Simulation summary

H on O's site in wurtzite BeO (P63mc) (charge +1) was studied in DFT-PBEsol, where its smallest eigenvalue of the on-site force-constant matrix of H equals 3.6 eV/Å², its H self-force constant in the principal direction of intermediate stiffness equals 4.1 eV/Å² and its maximum principal value of the onsite force-constant tensor Φii of the hydrogen atom equals 4.1 eV/Å².
H at an interstitial site (H_i) in zinc-blende BN (charge -1) was studied in DFT-r2SCAN, where its smallest eigenvalue of the on-site force-constant matrix of H equals 13.1 eV/Å², its H self-force constant in the principal direction of intermediate stiffness equals 13.1 eV/Å² and its maximum principal value of the onsite force-constant tensor Φii of the hydrogen atom equals 25.0 eV/Å².
H incorporated on the As sublattice (H_As) in aluminum arsenide AlAs (charge +2, H relaxed off the site) was studied in DFT-PBEsol, where its smallest eigenvalue of the on-site force-constant matrix of H equals 1.4 eV/Å², its H self-force constant in the principal direction of intermediate stiffness equals 1.8 eV/Å² and its maximum principal value of the onsite force-constant tensor Φii of the hydrogen atom equals 2.8 eV/Å².
Within DFT-HSE06, H incorporated on the N sublattice (H_N) in β-Si3N4 (2c (on the threefold axis) N site, neutral, H relaxed off the site) (remark: its small supercell probably lowers the symmetry; rough, as an atom is too loosely held to be harmonic) is found to have a smallest eigenvalue of the on-site force-constant matrix of H of 1.8 eV/Å², a H self-force constant in the principal direction of intermediate stiffness of 3.0 eV/Å² and a maximum principal value of the onsite force-constant tensor Φii of the hydrogen atom of 24.2 eV/Å².
H incorporated on the As sublattice (H_As) in indium arsenide InAs (charge +2, H relaxed off the site, like an interstitial beside a vacancy) was studied in DFT-r2SCAN (remark: the host's gap nearly or wholly closes in this functional), where its smallest eigenvalue of the on-site force-constant matrix of H equals 1.2 eV/Å², its H self-force constant in the principal direction of intermediate stiffness equals 1.5 eV/Å² and its maximum principal value of the onsite force-constant tensor Φii of the hydrogen atom equals 2.2 eV/Å².
Within DFT-PBEsol, H at an interstitial site (H_i) in zinc-blende Ge0.5Si0.5 (ordered model, charge +1) (remark: rough, as an atom is too loosely held to be harmonic) is found to have a smallest eigenvalue of the on-site force-constant matrix of H of 0.3 eV/Å², a H self-force constant in the principal direction of intermediate stiffness of 0.3 eV/Å² and a maximum principal value of the onsite force-constant tensor Φii of the hydrogen atom of 14.1 eV/Å².
Interstitial H in diamond-cubic Ge (Fd-3m) (charge +1) was studied in DFT-r2SCAN (remark: rough, as an atom is too loosely held to be harmonic), where its smallest eigenvalue of the on-site force-constant matrix of H equals 0.5 eV/Å², its H self-force constant in the principal direction of intermediate stiffness equals 0.5 eV/Å² and its maximum principal value of the onsite force-constant tensor Φii of the hydrogen atom equals 13.8 eV/Å².
H at an interstitial site (H_i) in indium phosphide InP (charge -1) was studied in DFT-HSE06 (remark: rough, as an atom is too loosely held to be harmonic; rough, as it relaxed to another structure than r2SCAN's; that move may be an artifact of one k-point), where its smallest eigenvalue of the on-site force-constant matrix of H equals 1.6 eV/Å², its H self-force constant in the principal direction of intermediate stiffness equals 1.9 eV/Å² and its maximum principal value of the onsite force-constant tensor Φii of the hydrogen atom equals 3.8 eV/Å².
Interstitial H in 3C-SiC (F-43m) (charge -1) was studied in DFT-HSE06, where its diagonal element of the isotropic on-site force-constant matrix of H equals 7.4 eV/Å².
Within DFT-HSE06, interstitial H in C (Fd-3m) (charge -1) (remark: from a small supercell, whose images affect the defect strongly) is found to have a smallest eigenvalue of the on-site force-constant matrix of H of 7.5 eV/Å², a H self-force constant in the principal direction of intermediate stiffness of 7.5 eV/Å² and a maximum principal value of the onsite force-constant tensor Φii of the hydrogen atom of 19.7 eV/Å².
Within DFT-PBEsol, H at an interstitial site (H_i) in cubic BAs (F-43m) (neutral, 1 unpaired electron) (remark: from a small supercell, whose images affect the defect strongly; rough, as an atom is too loosely held to be harmonic) is found to have a smallest eigenvalue of the on-site force-constant matrix of H of 1.2 eV/Å², a H self-force constant in the principal direction of intermediate stiffness of 1.2 eV/Å² and a maximum principal value of the onsite force-constant tensor Φii of the hydrogen atom of 19.1 eV/Å².